Crystal  Symmetry  Theory  Result
K2NaAlO3  Cmme  DFT (r2SCAN)  max. phonon frequency 837 1/cm; highest Γ-point LO phonon wavenumber 837 1/cm; phonon band centre 308 1/cm; Debye temperature from the first moment of the phonon density of states 591 K; largest gap in the phonon spectrum 121 1/cm; ZPVE 57.3 meV per atom
Fe2SeS3  Pm  DFT (r2SCAN)  max. phonon frequency 447 1/cm; highest Γ-point LO phonon wavenumber 447 1/cm; phonon band centre 293 1/cm; Debye temperature from the first moment of the phonon density of states 562 K; largest gap in the phonon spectrum 0 1/cm; ZPVE 54.5 meV per atom
iron(III) iodate  P6_3  DFT (r2SCAN)  max. phonon frequency 841 1/cm; highest Γ-point LO phonon wavenumber 841 1/cm; phonon band centre 346 1/cm; Debye temperature from the first moment of the phonon density of states 664 K; largest gap in the phonon spectrum 175 1/cm; ZPVE 64.4 meV per atom
CdBe4Te5  I-4m2  r2SCAN+rVV10  max. phonon frequency 518 1/cm; phonon band centre 239 1/cm; Debye temperature from the first moment of the phonon density of states 459 K; largest gap in the phonon spectrum 192 1/cm; ZPVE 44.5 meV per atom; constant-volume specific heat capacity at 298 K 0.274 J/(g K)